Simulation summary

monoclinic ZrO2, strontium at the zirconium position (SrZr), charge -1, spin 1/2, about C1 symmetry, nucleus: Zr with 7 O at 2.05 to 2.25 Å, 3.14 Å from the atom with the most spin
functional: DD-PBE0 on HSE06 geometries
remark: this charge is never the stable one; the isotropic part lacks core polarization
Zr-91 spin-dipolar hyperfine constant A_dip (A∥ = A_iso + 2A_dip): 0.13 MHz